rev-vdW-DF2 gives MoO2Br2* on Si-terminated Mo3Si(110) precovered by N(CH3)2* at 3.7 nm⁻² (1.35 nm² surface supercell) (remark: the layer rearranges into a higher form than its reference, and a lower one may exist; the search may have missed a lower arrangement of the layer) a shortest bond from adsorbate Mo to surface Si of 2.44 Å, a shortest bond from adsorbate Mo to surface Mo of 2.68 Å, a shortest bond from adsorbate O to surface Si of 1.70 Å, a shortest bond from adsorbate O to surface Mo of 2.15 Å, a longest Mo-Br bond length within the adsorbate of 2.58 Å and a longest Mo-O bond length within the adsorbate of 2.06 Å.